{"compound": "Cs2HfO3", "space_group": "Pnma", "method": "r2SCAN+rVV10", "bulk modulus K [GPa]": 40}
{"compound": "Zr5Ge4", "space_group": "P41212", "method": "r²SCAN", "bulk modulus K [GPa]": 132}
{"compound": "NbNi3", "space_group": "P63/mmc", "method": "r²SCAN", "bulk modulus K [GPa]": 231}
{"compound": "MnHfO3", "space_group": "R-3", "method": "r2SCAN+U", "bulk modulus K [GPa]": 161}
{"compound": "Ti3SnO8", "space_group": "Pmma", "method": "r2SCAN+U", "bulk modulus K [GPa]": 189}
{"compound": "Ca5Al2", "space_group": "Ibam", "method": "r²SCAN", "bulk modulus K [GPa]": 29}
{"compound": "Tc3C2", "space_group": "R-3m", "method": "r²SCAN", "bulk modulus K [GPa]": 365}
{"compound": "Ni6V2O9", "space_group": "R-3", "method": "r2SCAN+U", "bulk modulus K [GPa]": 189}
{"compound": "ZrNbCu2GeSi", "space_group": "I4mm", "method": "r²SCAN", "bulk modulus K [GPa]": 165}
{"compound": "Ti8N7", "space_group": "Fm-3m", "method": "r²SCAN", "bulk modulus K [GPa]": 264}
{"compound": "Mo3Pt2N", "space_group": "P4132", "method": "r²SCAN", "bulk modulus K [GPa]": 318}
{"compound": "BaGe3", "space_group": "I4/mmm", "method": "r2SCAN+rVV10", "bulk modulus K [GPa]": 51}
{"compound": "CsPt3CdIn4", "space_group": "P-4m2", "method": "r2SCAN+rVV10", "bulk modulus K [GPa]": 49}
{"compound": "CsInW2O8", "space_group": "P-3m1", "method": "r²SCAN", "bulk modulus K [GPa]": 28}
{"compound": "dysprosium orthotantalate (DyTaO4)", "space_group": "P2/c", "method": "r²SCAN", "bulk modulus K [GPa]": 165}
{"compound": "Bi4In2S9", "space_group": "P-3c1", "method": "r2SCAN+rVV10", "bulk modulus K [GPa]": 73}